Crystal & System & Theory & Remark & Magnetization integrated over the atomic spheres of the Zn at 8.98 fs [μ_B] & Magnetization integrated over the atomic spheres of the Zn at 18.62 fs [μ_B] & Magnetization integrated over the atomic spheres of the Zn at 27.28 fs [μ_B] & Magnetization integrated over the atomic spheres of the Zn at 38.97 fs [μ_B] & Magnetization integrated over the atomic spheres of the Zn at 52.67 fs [μ_B] & Magnetization integrated over the atomic spheres of the Zn at 68.83 fs [μ_B] \\
\hline
bare a-InGaZnO$_{4}$ & recoil ejection of Zn from the surface, 11.84 eV Zn recoil perpendicular to and away from the surface, site 1.55 Å below the outermost atom, 3 Zn–O surface bonds, cell area 1.16 nm², 0 K, one run & r2SCAN molecular dynamics & a learned potential made the glass & 0.00 & 0.00 & 0.00 & 0.18 & 0.33 & 0.38 \\